First-principles data

- CaNi2Sn2 in I4/mmm: r²SCAN mean interband ε2 from 800 to 2500 nm 18
- BaCa2Ge4 in Immm: r²SCAN mean interband ε2 from 800 to 2500 nm 12